Within MS1, the potassium copper chloride KCuCl2 [#122] is found to have a calculated smallest direct gap of 1.721 eV.
Within evGW@r2SCAN, CdIn2SiN4 [#121] is found to have a calculated smallest direct gap of 2.131 eV.
ordered Hf0.5Zr0.5S2 [#10] (-1.6% (001) biaxial strain) was studied in HSE06+D3(BJ), where its calculated smallest direct gap equals 1.745 eV.
bismuth indate [#161] was studied in optB88-vdW, where its calculated smallest direct gap equals 3.359 eV.